Computed values

DFT (PBEsol) predicts that Mg4PdPt2 in #166 (remark: without LO-TO splitting) has a highest optical phonon frequency at Γ of 309 cm⁻¹.
DFT (r2SCAN) predicts that BeMn2Se2Te in #156 (remark: not the ground state) has a directionally averaged hole effective mass (harmonic mean) of 0.329 m0, an arithmetic mean of the Voigt and Reuss shear moduli of 17.78 GPa, a VRH Young's modulus of 48.18 GPa, an elastic stiffness constant C11 of 82.97 GPa, an elastic stiffness constant C12 of 39.16 GPa and an elastic stiffness constant C13 of 38.13 GPa.